Calculated properties

The reaction [C12H28NSi]* + MoO2Cl2 → Cl* + [C12H28NSi]MoO2Cl* at a full inhibitor layer of (dimethylamino)dimethyl(octyl)silane (bound by SiMe2(nOct)(NMe2) → SiC12H28N* + ½ H2; 2.6 per nm²) on bare Mo(110) (1.54 nm² cell, gas at 10 Pa) was studied in transition-state theory on optB88-vdW//r2SCAN+rVV10 (remark: not checked against measurements; from a constrained structure, not a true saddle; the adsorbed precursor is ionized, so this holds only at about one per cell; the product can fall back, so it assumes a further step that takes 1 s; the top may be a constrained point on the way into the layer; with estimated vibrations), where its lg(r$_{net}$ / s⁻¹) per site, competing pathways excluded, T = 250 °C equals -9.5, its lg(r$_{net}$ / s⁻¹) per site, competing pathways excluded, T = 400 °C equals -10.1 and its lg(r$_{net}$ / s⁻¹) per site, competing pathways excluded, T = 550 °C equals -10.9.
Within transition-state theory on r2SCAN+rVV10, the reaction O-H* + Hf(MeCp)2Me(OMe) → O-Hf(MeCp)2(OMe)* + CH4 (Hf(MeCp)2Me(OMe) = methoxo(methyl)bis(methylcyclopentadienyl)hafnium) on TiN(111) ending in a complete oxygen layer at the would-be nitrogen sites, with every third O atom bonded to H (in-plane cell area 1.62 nm², pressure of the gas 10 Pa) (remark: this method missed its lab check on sticking probabilities; a lower path may exist) is found to have a lg(r$_{net}$ / s⁻¹) per site, competing pathways excluded, T = 150 °C of -0.3, a lg(r$_{net}$ / s⁻¹) per site, competing pathways excluded, T = 250 °C of -0.9, a lg(r$_{net}$ / s⁻¹) per site, competing pathways excluded, T = 350 °C of -1.4 and a lg(r$_{net}$ / s⁻¹) per site, competing pathways excluded, T = 450 °C of -1.6.
The reaction MoO2(acac)2 → MoO2(acac)* + acac* (MoO2(acac)2 = bis(acetylacetonato)dioxomolybdenum) on clean Ru(0001) surface (in-plane cell area 1.57 nm², pressure of the gas 10 Pa) was studied in transition-state theory on optB88-vdW//r2SCAN+rVV10 (remark: r2SCAN+rVV10 missed its lab check on sticking probabilities; a bond of the adsorbed molecule is much longer than in the gas; a higher saddle may lie on the way; an unconfirmed saddle; with estimated vibrations), where its lg(r$_{net}$ / s⁻¹) per site, competing pathways excluded, T = 150 °C equals 3.8, its lg(r$_{net}$ / s⁻¹) per site, competing pathways excluded, T = 250 °C equals 3.3, its lg(r$_{net}$ / s⁻¹) per site, competing pathways excluded, T = 350 °C equals 2.8 and its lg(r$_{net}$ / s⁻¹) per site, competing pathways excluded, T = 450 °C equals 2.4.
Within transition-state theory on optB88-vdW//r2SCAN+rVV10, the reaction CCTBA → Co2(CO)5(C6H10)* + CO (CCTBA = dicobalt hexacarbonyl tert-butylacetylene) on OH-terminated amorphous SiO$_{2}$ (4.1 OH nm⁻²) (in-plane cell area 1.45 nm², pressure of the gas 10 Pa) (remark: r2SCAN+rVV10 missed its lab check on sticking probabilities; an approximate top, which may be no true saddle; an unconfirmed saddle; one patch of a glass that a learned potential made; the saddle may be that of another motion; the slab has a lower form; with estimated vibrations) is found to have a lg(r$_{net}$ / s⁻¹) per site, competing pathways excluded, T = 150 °C of -4.5, a lg(r$_{net}$ / s⁻¹) per site, competing pathways excluded, T = 250 °C of -3.7, a lg(r$_{net}$ / s⁻¹) per site, competing pathways excluded, T = 350 °C of -3.1 and a lg(r$_{net}$ / s⁻¹) per site, competing pathways excluded, T = 450 °C of -2.7.
The reaction [CH3S]* + Ru(tmm)(CO)3 → [CH3S]Ru(tmm)(CO)2* + CO (Ru(tmm)(CO)3 = tricarbonyl(trimethylenemethane)ruthenium) at a full inhibitor layer of methanethiol (bound by MeSH → CH3S* + ½ H2; 6.1 per nm²), less one molecule per cell, on bare Cu(111) (1.48 nm² cell, gas at 10 Pa) was studied in transition-state theory on rev-vdW-DF2//r2SCAN+rVV10 (remark: not checked against measurements; an unconfirmed saddle; the separated products may be too high; with estimated vibrations), where its lg(r$_{net}$ / s⁻¹) per site, competing pathways excluded, T = 150 °C equals -14.6, its lg(r$_{net}$ / s⁻¹) per site, competing pathways excluded, T = 250 °C equals -12.0 and its lg(r$_{net}$ / s⁻¹) per site, competing pathways excluded, T = 350 °C equals -10.3.
Within transition-state theory on r2SCAN+rVV10, the reaction O-H* + Ru(tmm)(CO)3 → O-Ru(CO)3(tmm·H)* (Ru(tmm)(CO)3 = tricarbonyl(trimethylenemethane)ruthenium) on OH-terminated monoclinic HfO$_{2}$($\bar{1}$11) (2.3 terminal and 2.3 bridging OH nm⁻²) (in-plane cell area 1.31 nm², pressure of the gas 10 Pa) (remark: this method missed its lab check on sticking probabilities; a lower path may exist; includes a surface proton's move; the adsorbed and transition states count from slightly different forms of the surface; the product can fall back, so it assumes a further step that takes 1 s; the reference surface relaxed to a lower form; the surface rearranged as it relaxed; with estimated vibrations) is found to have a lg(r$_{net}$ / s⁻¹) per site, competing pathways excluded, T = 150 °C of -9.6, a lg(r$_{net}$ / s⁻¹) per site, competing pathways excluded, T = 250 °C of -10.7, a lg(r$_{net}$ / s⁻¹) per site, competing pathways excluded, T = 350 °C of -11.4 and a lg(r$_{net}$ / s⁻¹) per site, competing pathways excluded, T = 450 °C of -11.9.
Within transition-state theory on r2SCAN+rVV10, the reaction MoCl5 → MoCl4* + Cl* at a full inhibitor layer of octylphosphonic acid (bound by OctPO3H2 → OctPO3H2*; 4.5 per nm²), less one molecule per cell, on OH-terminated amorphous Al$_{2}$O$_{3}$ (7.2 OH nm⁻²) (in-plane cell area 1.11 nm², pressure of the gas 10 Pa) (remark: not checked against measurements; a product has no bond to the surface, and might desorb; a surface atom is drawn up, over an unknown barrier; an unconfirmed saddle; one patch of a glass that a learned potential made; the reference layer relaxed to a lower form; the slab has a lower form; with estimated vibrations) is found to have a lg(r$_{net}$ / s⁻¹) per site, competing pathways excluded, T = 250 °C of -10.2, a lg(r$_{net}$ / s⁻¹) per site, competing pathways excluded, T = 400 °C of -8.5 and a lg(r$_{net}$ / s⁻¹) per site, competing pathways excluded, T = 550 °C of -7.5.
Within transition-state theory on r2SCAN+rVV10, the reaction C3H7O* → C3H6O + H* at a full inhibitor layer of isopropanol (bound by iPrOH → C3H7O* + ½ H2; 4.0 per nm²) on clean W(110) surface (supercell area of 1.48 nm²) (remark: this method missed its lab check on layers' densities and losses; the loss may only thin the layer; with estimated vibrations) is found to have a lg(r$_{net}$ / s⁻¹) per site, competing pathways excluded, T = 150 °C of -1.2, a lg(r$_{net}$ / s⁻¹) per site, competing pathways excluded, T = 250 °C of 2.3, a lg(r$_{net}$ / s⁻¹) per site, competing pathways excluded, T = 350 °C of 4.5 and a lg(r$_{net}$ / s⁻¹) per site, competing pathways excluded, T = 450 °C of 6.2.
Within transition-state theory on optB88-vdW//r2SCAN+rVV10, the reaction HfCl4 → HfCl3* + Cl* at a full inhibitor layer of butylphosphonic acid (bound by BuPO3H2 → PC4H10O3* + ½ H2; 4.8 per nm²), less one molecule per cell, on clean Pt(111) surface (in-plane cell area 1.67 nm², pressure of the gas 10 Pa) (remark: not checked against measurements; an unconfirmed saddle; the product can fall back, so it assumes a further step that takes 1 s; the reference layer relaxed to a lower form; with estimated vibrations) is found to have a lg(r$_{net}$ / s⁻¹) per site, competing pathways excluded, T = 150 °C of -3.6, a lg(r$_{net}$ / s⁻¹) per site, competing pathways excluded, T = 250 °C of -2.7 and a lg(r$_{net}$ / s⁻¹) per site, competing pathways excluded, T = 350 °C of -2.1.
The reaction Ru(tmm)(CO)3 → Ru(tmm)(CO)2* + CO* (Ru(tmm)(CO)3 = tricarbonyl(trimethylenemethane)ruthenium) at a full inhibitor layer of butanal (bound by butanal → C4H7O* + ½ H2; 6.1 per nm²) on clean Co(0001) surface (in-plane cell area 1.47 nm², pressure of the gas 10 Pa) was studied in transition-state theory on optB88-vdW//r2SCAN+rVV10 (remark: not checked against measurements; from a constrained structure, not a true saddle; the final products' energy is unknown; the inhibitors move aside, over an unknown barrier; with estimated vibrations), where its lg(r$_{net}$ / s⁻¹) per site, competing pathways excluded, T = 150 °C equals -68.4, its lg(r$_{net}$ / s⁻¹) per site, competing pathways excluded, T = 250 °C equals -55.5 and its lg(r$_{net}$ / s⁻¹) per site, competing pathways excluded, T = 350 °C equals -46.8.
Within transition-state theory on HSE06-D3(BJ)//r2SCAN+rVV10, the reaction Ru(tmm)(CO)3 → Ru(tmm)(CO)2* + CO (Ru(tmm)(CO)3 = tricarbonyl(trimethylenemethane)ruthenium) at a full inhibitor layer of (dimethylamino)trimethylsilane (bound by SiMe3(NMe2) + H* → SiC3H9* + C2H7N; 2.8 per nm²), less one molecule per cell, on w-CoO(0001) with a bridging OH density of 5.7 × 10¹⁴ cm⁻² (Co native oxide model) (in-plane cell area 1.40 nm², pressure of the gas 10 Pa) (remark: not checked against measurements; with estimated vibrations) is found to have a lg(r$_{net}$ / s⁻¹) per site, competing pathways excluded, T = 150 °C of -14.0, a lg(r$_{net}$ / s⁻¹) per site, competing pathways excluded, T = 250 °C of -11.4 and a lg(r$_{net}$ / s⁻¹) per site, competing pathways excluded, T = 350 °C of -9.7.
Within transition-state theory on HSE06-D3(BJ)//r2SCAN+rVV10, the reaction N-H* + Ru(acac)2(CO)2 → N-Ru(acac)(CO)2* + Hacac (Ru(acac)2(CO)2 = bis(acetylacetonato)dicarbonylruthenium) on amorphous Si$_{3}$N$_{4}$ with 4.3 NH$_{2}$ and 4.3 NH per 100 Å² of surface (in-plane cell area 2.33 nm², pressure of the gas 10 Pa) (remark: r2SCAN+rVV10 missed its lab check on sticking probabilities; its edge-sharing tetrahedra may be unusually reactive; one patch of a glass that a learned potential made; the saddle may be that of another motion; the slab has a lower form) is found to have a lg(r$_{net}$ / s⁻¹) per site, competing pathways excluded, T = 150 °C of -7.2, a lg(r$_{net}$ / s⁻¹) per site, competing pathways excluded, T = 250 °C of -5.7, a lg(r$_{net}$ / s⁻¹) per site, competing pathways excluded, T = 350 °C of -5.1 and a lg(r$_{net}$ / s⁻¹) per site, competing pathways excluded, T = 450 °C of -4.8.
The reaction MoOF3* + H2 → MoHF3(OH)* on amorphous WO$_{3}$ with 4.1 OH per nm² (a model of tungsten's native oxide) on which MoOF$_{4}$ has reacted with a surface O-H* to give O-MoOF$_{3}$* and HF (in-plane cell area 1.46 nm², pressure of the gas 10 Pa) was studied in transition-state theory on r2SCAN+rVV10 (remark: not checked against measurements; from a constrained structure, not a true saddle; one patch of a glass that a learned potential made; the precursor's own reaction is doubtful; the product can fall back, so it assumes a further step that takes 1 s; with estimated vibrations), where its lg(r$_{net}$ / s⁻¹) per site, competing pathways excluded, T = 150 °C equals -22.0, its lg(r$_{net}$ / s⁻¹) per site, competing pathways excluded, T = 250 °C equals -20.0, its lg(r$_{net}$ / s⁻¹) per site, competing pathways excluded, T = 350 °C equals -18.6 and its lg(r$_{net}$ / s⁻¹) per site, competing pathways excluded, T = 450 °C equals -17.6.
Within transition-state theory on rev-vdW-DF2//r2SCAN+rVV10, the reaction aniline → C6H6N* + H* (by C-H scission) on bare CoSi2(111), ending in a Si-Co-Si trilayer (1.10 nm² cell, gas at 10 Pa) (remark: this method missed its lab check on sticking probabilities; assumes that the H is carried off) is found to have a lg(r$_{net}$ / s⁻¹) per site, competing pathways excluded, T = 150 °C of 0.6, a lg(r$_{net}$ / s⁻¹) per site, competing pathways excluded, T = 250 °C of 0.1, a lg(r$_{net}$ / s⁻¹) per site, competing pathways excluded, T = 350 °C of -0.1 and a lg(r$_{net}$ / s⁻¹) per site, competing pathways excluded, T = 450 °C of -0.3.
Within transition-state theory on HSE06-D3(BJ)//r2SCAN+rVV10, the reaction PH2(tBu) → PH2* + tBu* (PH2(tBu) = (tert-butyl)phosphine) on Ge(100)-(2×1), with one H on each dimer atom (1.28 nm² cell, gas at 10 Pa) (remark: r2SCAN+rVV10 missed its lab check on sticking probabilities; a higher saddle may lie on the way; a lower path may exist; with estimated vibrations) is found to have a lg(r$_{net}$ / s⁻¹) per site, competing pathways excluded, T = 150 °C of -34.4, a lg(r$_{net}$ / s⁻¹) per site, competing pathways excluded, T = 250 °C of -27.8, a lg(r$_{net}$ / s⁻¹) per site, competing pathways excluded, T = 350 °C of -23.4 and a lg(r$_{net}$ / s⁻¹) per site, competing pathways excluded, T = 450 °C of -20.3.